According to r²SCAN, Ce2Ir5B4 (Fmmm) has a Ce 5d orbital occupancy per atom of 2.2, a mean energy of the filled cerium 5d states measured from the Fermi level of -3.49 eV, a Ce 4f orbital occupancy per atom of 1.2, a mean energy of the filled cerium 4f states measured from the Fermi level of -0.71 eV, an Ir 5d orbital occupancy per atom of 7.8 and a mean energy of the filled iridium 5d states measured from the Fermi level of -4.20 eV.

According to r²SCAN, TiFe2Pd6 (Fmmm) has a heat of formation of -0.3 eV/atom.

According to r²SCAN, Nb6Zn7 (R-3m) has a L* (CIELAB colour) of 80, a CIE a* of 0.00, a CIELAB b* of 5 and a C* value in CIELAB color space of 5.

At the r²SCAN level, Ca2GaRu2 (Immm) shows a N(E_F) of 0.39 per eV per atom.

According to r²SCAN, FrK2O8P2Yb (P-3m1) has a net spin moment of 0.1 Bohr magnetons per atom.

At the r²SCAN level, AgPdF4 (C2/m) shows an electron effective mass along b of 1.6 m0, an effective electron mass at 2° to the ab-plane normal of 2.3 m0 and an effective mass m_n* for electrons 2° away from the a axis of 2.9 m0.

At the r2SCAN+U level, ScTaVO6 (P42nm) shows a dE_g/dP of -2.4 meV/GPa, a calculated slope of E_g versus the natural logarithm of volume of 0.54 eV, a calculated direct band gap deformation potential ∂E_g,dir/∂ln V of 0.58 eV, a logarithmic volume derivative of the magnetic moment of 0.51 and an inverse volume compressibility of 229 GPa.

According to r2SCAN+rVV10, SnS (Amm2) has an elastic stiffness C44 of 13.3 GPa, an elastic stiffness C55 of 31.8 GPa and an elastic stiffness C66 of 11.7 GPa.